DFT results

AlAgCl$_{3}$I (P1, #1) / HSE06 / enthalpy of formation: -1.20 eV per atom
Ir$_{4}$Ti$_{4}$LuGd (P4/nmm, #129), 2 + 2 superlattice / MACE-MPA-0 (machine-learned potential) / polycrystalline shear modulus in the Voigt-Reuss-Hill approximation: 32.69 GPa / VRH-averaged elastic modulus E: 90.72 GPa / Poisson's ratio (Hill): 0.388 / longitudinal sound speed in the polycrystalline material: 4.006 km/s / polycrystalline transverse sound velocity: 1.717 km/s / Debye characteristic temperature from elastic data: 215.1 K